DFT results

an adatom of Ti on free-standing monolayer WSe2 (2H) under 2% biaxial tension; hybrid DFT (HSE06) (remark: not checked against measurements); binding energy of the free neutral atom to the sheet (positive if bound): 1.90 eV